Computed values

* alpha-Al2O3 (space group R-3c), Mg on Al's site next to Mg on Al's site, charge +1, spin 3/2, about C1 symmetry, nucleus: O with 3 Al at 1.86 to 2.19 Å and 1 Mg at 1.97 Å, 2.95 Å from the atom with the most spin: DD-PBE0 on HSE06 geometries (remark: the ground state is unsure) isotropic ¹⁷O hyperfine coupling a -15.6 MHz, axial ¹⁷O hyperfine coupling b (A∥ = a + 2b) -38.7 MHz, quadrupole coupling eQVzz/h of ¹⁷O -13.6 MHz, net spin on the atom (in its Voronoi cell) 0.741 electrons
* GaAl7N8 (space group #8), Ca substituting for Al, atomically ordered alloy, substitution at the 2a Wyckoff site, 4 neighbouring N atoms, average site–N distance 1.90 Å: r2SCAN Bader charge of the Ca atom (defect charge -1) 1.41 e
* H3O⁺-promoted acid hydrolysis of the Si–O bond of the SiF3–OB(OH)2 cluster in water (model of borosilicate glass), extra explicit waters: 3, etchant: 1 M, mechanism: associative: LC-ωPBE-D3(BJ)/SMD//B3LYP-D4 (remark: this method missed its lab check; probably too high, as the hydronium must stay beside the bond) log10 of the Eyring rate per bond in s⁻¹ (25 °C, 1 mol/L of etchant) 1.5
* C (space group Fd-3m), interstitial C next to interstitial H, charge 0, Cs symmetry, local vibrational mode: the 2nd highest of 7, shared by the defect's C and H: RPBE at r2SCAN's lattice harmonic wavenumber 1849 cm-1
* Ta(CH3O)2(CH3)Cl2···CH3OH precursor complex on the gas-phase protolysis pathway to Ta(CH3O)3Cl2 + CH4, spin singlet: PW6B95-D3(BJ)//ωB97X-D3(BJ) (remark: not checked against measurements) enthalpy at 298 K relative to the separated reactants -48.4 kJ/mol
* clean TiN(100), reaction Zr(NEtMe)4 → Zr(NEtMe)3* + NEtMe* (dissociative adsorption), 1.16 nm² simulation cell: rev-vdW-DF2//r2SCAN+rVV10 (remark: r2SCAN+rVV10 missed its lab check on barriers; a higher saddle may lie on the way; crowded by its periodic images; the saddle covers only a later part of the step; the saddle covers only part of the step) reverse barrier 0.52 eV
* amorphous In-Ga-Zn oxide (In:Ga:Zn = 5:1:6), O atom (bonded to 4 Zn; 3.17 Å from the defect) at an O vacancy holding one H (charge -1; as H on metal; the missing O was bonded to 2 In and 2 Zn; nearest metals Zn at 1.8 Å, In at 1.9 Å, In at 1.9 Å, Zn at 2.5 Å and Zn at 3.1 Å): r2SCAN (remark: such values missed their lab check; a learned potential made the glass; the structure isn't a minimum in HSE06; metals trap two of the electrons, and in HSE06 such forms are almost never as stable as charge +1) quadrupole coupling C_Q of ¹⁷O -1.95 MHz, field-gradient asymmetry η 0.41
* amorphous oxide of In and Zn in the atomic ratio 1:2, O atom (bonded to 2 In and 2 Zn; 2.80 Å from the defect) at an O vacancy holding one H (charge +1; as H on metal; the missing O was bonded to 3 In and 2 Zn; nearest metals Zn at 1.9 Å, In at 2.1 Å, In at 2.5 Å, In at 2.7 Å and Zn at 2.7 Å): LAK on r2SCAN geometries (remark: such values missed their lab check; a learned potential made the glass) quadrupole coupling C_Q of ¹⁷O -2.20 MHz
* pristine Mo(110), C atom (bonded to H and 2 C, and to 2 Mo of the surface; one of 3 alike) of intact adsorbed HfCp(NMe2)3, coverage 0.89 × 10¹⁴ cm⁻²: PBEsol ΔSCF on r2SCAN+rVV10 geometries (remark: its lab check passed, but had no case like this; partly dissociated, with a bond stretched by over 18%) core-level C 1s binding energy (from the Fermi level, calibrated to one measured line) 284.28 eV
* CH3NCH2 adsorbed on the Al-terminated NiAl(100) surface: detailed balance with unit sticking on rev-vdW-DF2 (remark: this method missed its lab check on binding energies) log10 of the desorption rate constant in s⁻¹ (200 °C) -10.0, log10 of the desorption rate constant in s⁻¹ (300 °C) -5.2, log10 of the desorption rate constant in s⁻¹ (400 °C) -1.8
* amorphous In-Zn oxide (In:Zn = 1:1), 36 Zn atoms, defect-free, quenched sample 5: LAK on r2SCAN geometries (remark: such values missed their lab check; a learned potential made the glass) mean size of the quadrupole coupling C_Q of ⁶⁷Zn (over all) 22.5 MHz, mean size of the quadrupole coupling C_Q of ⁶⁷Zn (over the 29 bonded to 4 O) 22.4 MHz, mean size of the quadrupole coupling C_Q of ⁶⁷Zn (over the 6 bonded to 5 O) 18.1 MHz
* h-BN (space group P63/mmc), B on N's site, at the measured lattice, charge +1, spin 1/2, about C1 symmetry, nucleus: B with 3 N at 1.44 to 1.46 Å, 3.83 Å from the atom with the most spin: HSE06 (remark: the state is in doubt) quadrupole coupling eQVzz/h of ¹¹B 3.66 MHz, field-gradient asymmetry η 0.14, net spin on the atom (in its Voronoi cell) 0.013 electrons, net s spin on the atom (in its PAW sphere) 0.002 electrons, net p spin on the atom (in its PAW sphere) 0.009 electrons
* amorphous InGaZnO_x (In/Ga/Zn molar ratio 1/1/2), O atom (bonded to 2 Ga and 1 Zn; 2.80 Å from the defect) at an O vacancy holding two H (charge +2; as one H on metal and a hydroxyl; the missing O was bonded to 1 Ga and 2 Zn; nearest metals Ga at 1.9 Å, Zn at 2.0 Å, Zn at 2.5 Å, Ga at 3.3 Å and Zn at 3.4 Å): r2SCAN (remark: not checked against measurements; a learned potential made the glass; without the cell's charged background, about 0.2 eV higher per unit of positive charge; with the core hole its sign may differ) initial-state O 1s binding-energy shift (relative to its element's mean in the defect-free film) 0.34 eV, initial-state O 1s binding-energy shift (relative to the same atom without the defect) 0.15 eV
* Zr substituting for Ti at the (113) twin boundary in C54 TiSi2, one solute atom per 0.72 nm², with a the shortest axis and c the longest: RPBE (remark: not checked against measurements) segregation energy from a substitutional site in bulk TiSi2 (negative if bound) (most stable site) -0.36 eV
* wurtzite GaN (space group P63mc), Be on Ga's site next to F on N's site, in its lowest form at each charge: HSE06 (remark: not checked against measurements) lowest principal value of the elastic dipole (positive if it expands the crystal) (charge -1, Fermi level at the valence band top) -12.9 eV, middle principal value of the elastic dipole (positive if it expands the crystal) (charge -1, Fermi level at the valence band top) -1.9 eV, highest principal value of the elastic dipole (positive if it expands the crystal) (charge -1, Fermi level at the valence band top) 7.1 eV
* Nb_n cluster (n = 5) on silylated α-cristobalite SiO2(101) (OSiMe3 coverage 2.4 nm⁻², OH coverage 2.4 nm⁻²), most stable isomer not lying flat on the surface: r2SCAN+rVV10 (remark: may include a change of the surface itself; an atom lies within the surface) shortest Nb-Nb distance within the cluster 2.39 Å, shortest distance to a surface H atom 2.16 Å, net Bader charge on the cluster 1.52 e, net Hirshfeld spin moment on the cluster 0.7 μB, adhesion energy against the free cluster frozen in this shape (positive if bound) 2.66 eV
* interstitial O in amorphous In-Zn oxide (In:Zn = 2:1), at a site where it rests at charge 0 as a peroxide ion, with O bonded to In at 2.26 Å, In at 2.31 Å, In at 2.34 Å, and O bonded to In at 2.22 Å, In at 2.33 Å, Zn at 2.47 Å: HSE06 (relaxed in HSE06) (remark: a learned potential made the glass; not checked against measurements, and a related check on crystals missed; one site in one model; includes a lasting rearrangement of the glass) effective correlation energy U -0.68 eV
* monoclinic Ga2O3, Br substituting for O, O position with three nearest neighbors, two of them Ga on octahedral sites, defect charge +1: HSE06 (partly with r2SCAN force constants) + T-matrix (remark: not checked against measurements; the defect's scattering is probably a little low; a charged defect's resonance can depend on the cell's size) lowest resonant phonon-scattering frequency (sharp or broad, from the scattering phase shifts) 2.6 THz
* the reaction SiHCl3* → SiHCl2* + Cl* on Ni/Si-terminated NiSi(111) precovered with 1.9 dmap per nm², 1.54 nm² cell, dmap: 1-dimethylamino-2-propoxide: RPBE//rev-vdW-DF2 (remark: the layer has a lower arrangement that the search missed; the clean surface was searched harder than the layer; the saddle is mainly another motion than the bond's breaking; the clean surface's cell may differ in width) energy of the transition state less that on the clean surface, both relative to the gas 0.26 eV
* metal-insulator-metal stack of monoclinic (010) HfO2 with (001) TiN electrodes and an additional oxygen dose of 7.5 × 10¹⁴ atoms/cm², Ti atom (bonded to 5 N at 2.02 to 2.17 Å and 1 O at 2.15 Å; bonded to the added O; 4.4 Å into the electrode from the electrode's other outer plane) at O on N's site (4.4 Å into the electrode from the electrode's outer plane) in a stack: LAK ΔSCF on r2SCAN geometries (remark: atoms' shifts narrowly missed their lab check; one small model of the interface) core-level Ti 2p binding-energy shift (relative to the same atom without the defect) 0.06 eV
* m-ZrO2, defect pair of C substituting for O and N substituting for O, charge +2, spin 1/2, on the O site with 3 Zr at a mean 2.09 Å and the O site with 3 Zr at a mean 2.09 Å, about C1 symmetry, nucleus: N with 1 C at 1.23 Å and 3 Zr at 2.28 to 2.66 Å, part of the defect, 1.23 Å from the atom with the most spin: r2SCAN on HSE06 geometries quadrupole coupling eQVzz/h of ¹⁴N 2.18 MHz, net spin on the atom (in its Voronoi cell) 0.196 electrons
* bare monoclinic HfO2(-111), reaction MgCp2 → Mg(C5H5)* + C5H5* (dissociative adsorption), computational cell spanning 1.31 nm^2: transition-state theory on HSE06-D3(BJ)//r2SCAN+rVV10 (remark: r2SCAN+rVV10 missed its lab check on barriers; a lower path may exist) log10 of the rate constant of crossing the barrier in s⁻¹ (from the adsorbed state, 100 °C) 9.1, log10 of the rate constant of crossing the barrier in s⁻¹ (from the adsorbed state, 200 °C) 9.9, log10 of the rate constant of crossing the barrier in s⁻¹ (from the adsorbed state, 300 °C) 10.3, log10 of the rate constant of crossing the barrier in s⁻¹ (from the adsorbed state, 400 °C) 10.7
* clean (100) surface of germanium with p(2×2) ordering of buckled dimers, O atom (bonded to C) of intact adsorbed CO, coverage 0.78 × 10¹⁴ cm⁻²: r2SCAN+rVV10 bond length O-C 1.14 Å, height above the adsorbate-free surface's top heavy atom 2.0 Å
* gas-phase proton-transfer reaction Al(CH3O)(CH3)Cl + CH3OH → Al(CH3O)2Cl + CH4: ωB97X-D3(BJ) Al-O distance (new bond in the first product) 1.67 Å, Al-O Mayer bond order (new bond in the first product) 1.22, Hirshfeld charge on the Al in the first product 0.67 e, H-C distance (new bond in the second product) 1.10 Å, H-C Mayer bond order (new bond in the second product) 1.00